Calculated properties

SevenNet-0 (machine-learned potential) predicts that FeNi4Pt (Cmmm, orthorhombic) has an atomic volume of 12 Å3/atom.

PBEsol predicts that AuH6LiRb2 (I4/mmm, tetragonal) has a bulk modulus B of 16 GPa.